Within DFT-PBEsol, TiV2 [Fd-3m, no. 227] is found to have a density of states within about 0.2 eV of the Fermi level of 2.653 states/eV per atom.
Within PET-MAD-S 1.6+D3(BJ) (machine-learned potential), Ga4P2AsSb [I-4] (-0.8% biaxial strain in the (110) plane) is found to have a volume of 22.2 Å³ per atom.
ordered Hf0.5Ti0.5O2 [Cmmm, no. 65] was studied in DFT (r2SCAN), where its volume equals 11.5 Å³ per atom.
Within DFT-PBE, a nanosheet of HfNbS4 is found to have a work function of 5.41 eV.
Within r2SCAN+rVV10, Ga2OTeI2 [Pmm2, no. 25] (using the Cr2OTeI2 cell parameters) is found to have a density of states within about 0.2 eV of the Fermi level of 0.311 states/eV per atom.
half-Heusler MgCuSb ((001) biaxial strain, ε = +0.75%) was studied in AM05, where its density of states within about 0.2 eV of the Fermi level equals 0.144 states/eV per atom, its energy relative to the unstrained cell equals 0.885 meV/atom and its mean in-plane stress, positive in tension equals 0.896 GPa.
Within DFT-PBEsol, wurtzite aluminum antimonide (shear strain of +2.25% between the [11-20] and [0001] directions) is found to have an energy relative to the unstrained cell of 1.050 meV/atom and a shear stress of 0.513 GPa.
Within DFT (r2SCAN), PbFe2TiO6 [R3, no. 146] is found to have a largest spin moment on one atom of 3.952 μB.
Within DFT-PBE, tetragonal tin monoxide is found to have a density of states within about 0.2 eV of the Fermi level of 0.033 states/eV per atom.
Within DFT-PBEsol, In4AsN3 [Cm, no. 8] is found to have a volume of 18.2 Å³ per atom.
Li5MoNAs2 [P4/mmm, no. 123] was studied in MACE-MPA-0 (machine-learned potential), where its elastic constant C44 equals 36.02 GPa.
lanthanum tantalate (LaTaO4) [P-4m2, no. 115] was studied in DFT-PBE, where its hole mass (harmonic mean over directions) equals 8.479 m_e.
Within DFT-PBEsol, InGa3N4 [P-4m2] (+2.4% biaxial strain in the (001) plane, other dimensions held) is found to have a mean distance to the nearest neighbour of 2.011 Å, a shortest distance from N to its first shell of neighbours of 1.988 Å and a longest distance from N to its first shell of neighbours of 2.159 Å.
Ga2Al4PAs5 [P3m1, no. 156] was studied in DFT-PBEsol, where its volume equals 22.4 Å³ per atom.
ordered Ga0.5Al0.5Sb0.5As0.5 [R3m, no. 160] was studied in DFT (LDA), where its hole mass (harmonic mean over directions) equals 0.121 m_e, its shear modulus (Hill average) equals 38.14 GPa, its Young's modulus (Hill average) equals 95.48 GPa, its elastic constant C11 equals 122.4 GPa and its elastic constant C12 equals 38.92 GPa.
Within DFT-PBEsol, LaScAl2O6 [P4/nbm, no. 125] is found to have a computed band gap of 2.80 eV.
TiMoS4 [P-6m2] (at 2 GPa) was studied in PBE+D3(BJ), where its computed band gap equals 0.00 eV.
Within PET-OMAD-S (machine-learned potential), Pb4C3Ge [P-4m2, no. 115] ((001) biaxial strain, ε = +3%) is found to have an energy relative to the unstrained cell of 10.58 meV/atom and a mean in-plane stress, positive in tension of 2.547 GPa.
Within PBEsol+D3(BJ), Na3Sb [Pmm2] (remark: doubtful) is found to have a mean Fermi velocity of 6.690 10⁵ m/s.
Within SevenNet-0 (machine-learned potential), thortveitite-type magnesium pyroarsenate is found to have an energy of formation of -1.88 eV per atom.
ordered Mg0.25Hg0.75Se [Pm, no. 6] was studied in DFT-PBEsol, where its bulk modulus equals 50 GPa.
A nanosheet of Sn2PtS2Se4 (under an in-plane biaxial strain of +0.8%) was studied in DFT-PBEsol, where its energy relative to the unstrained cell equals 1.212 meV/atom and its mean in-plane stress, positive in tension equals 0.702 N/m.
Within PET-MAD-S 1.6 (machine-learned potential), In2GaP2Sb [I4mm, no. 107] is found to have an energy of formation of 0.06 eV per atom.
ordered Ge0.75Sn0.25 [P-4m2, no. 115] (+2% (100) biaxial strain, out-of-plane dimension fixed) was studied in WC, where its density of states within about 0.2 eV of the Fermi level equals 0.087 states/eV per atom.